Crystal; Theory; Remark; Result
RuAl(110)–aluminium diboride-type ScB2(10−11) interface; r2SCAN+rVV10; -; "work of separation 3.70 J/m²; work of adhesion (at most twice the metal's surface energy) 3.70 J/m²; contact angle 68 degrees; spacing 1.87 Å"
R-3c Zr3O(0001) on Pnma ScAlO3(110); r2SCAN+rVV10; this method failed a lab check: work of separation; work of separation 2.37 J/m²
Imma BaAg2(011) on R32 Ni3S2(21-31); r2SCAN+rVV10; -; "work of separation 1.38 J/m²; shortest distance across 2.65 Å; contact potential -3.00 eV"
film of I41/amd YSi2(001) on Pnma Ru2Si(001); r2SCAN+rVV10; -; "work of separation 3.91 J/m²; shortest distance across 2.26 Å; contact potential -0.18 eV"